La$_8$Ge$_5$Sn in I$\bar{4}$, neutral lanthanum vacancy (3-fold site), 28-atom simulation cell; HSE06 hybrid DFT; N(E) within ~0.4 eV of E$_F$ 0.500 states/eV per atom
GaZnBa in Pnma, neutral zinc interstitial, 24-atom supercell, referenced to the pure elements; r2SCAN meta-GGA; defect formation energy 0.84 eV
PdW$_4$Ta$_5$(110) slab in P4/mmm, 9.1 Å slab; r²SCAN+SOC (remark: doubtful: it includes the strain energy of another functional's geometry); surface energy σ 2.85 J/m^2
Al$_2$ZnNiIr$_2$Zr$_3$ in Cm, hafnium dopant on a zirconium site (site 1 of 2), sublattice concentration 1/9; HSE06 hybrid DFT; ΔE$_{sub}$ 0.03 eV